Simulation summary

crystal; system; method; remark; result
gaseous SiMe2(NEtMe); name: (ethylmethylamido)dimethylsilicon; CCSD(T)//ωB97X-D3(BJ); not checked against measurements; "vertical ionization energy 6.31 eV; adiabatic ionization energy 5.37 eV; vertical electron affinity 0.28 eV; adiabatic electron affinity 0.91 eV; anion vertical detachment energy 1.65 eV"
gaseous BH3(SMe2); name: (dimethyl sulfide)trihydridoboron; B2GP-PLYP-D3(BJ)//ωB97X-D3(BJ); not checked against measurements; "vertical ionization energy 10.12 eV; adiabatic ionization energy 9.07 eV"
gaseous CF3CHO; name: trifluoroacetaldehyde; B2GP-PLYP-D3(BJ)//ωB97X-D3(BJ); -; "vertical ionization energy 11.69 eV; adiabatic ionization energy 11.12 eV; adiabatic electron affinity 0.46 eV"
gaseous O2; name: oxygen; PBE0-D3(BJ)//ωB97X-D3(BJ); not checked against measurements; "vertical ionization energy 12.87 eV; anion vertical detachment energy 0.79 eV"
gaseous Ir(OAc); name: (acetato)iridium; r2SCAN-D4//ωB97X-D3(BJ); "not checked against measurements; a ground state's spin is unsure; not a one-electron transition, so may not be a spectrum's first strong band"; vertical ionization energy 8.06 eV
gaseous IrI; name: iridium monoiodide; ωB97M-V//ωB97X-D3(BJ); not checked against measurements; vertical ionization energy 8.59 eV
gaseous TiHCl2; name: dichlorohydridotitanium; PBE0-D3(BJ)//ωB97X-D3(BJ); not checked against measurements; "vertical ionization energy 9.14 eV; vertical electron affinity 1.54 eV; adiabatic electron affinity 1.81 eV; anion vertical detachment energy 2.18 eV"
gaseous ReF; name: rhenium monofluoride; r2SCAN-D4//ωB97X-D3(BJ); "not checked against measurements; includes a large, rough spin-orbit shift; a ground state's spin is unsure"; "vertical ionization energy 7.99 eV; adiabatic ionization energy 7.96 eV; vertical electron affinity 1.02 eV; adiabatic electron affinity 1.23 eV"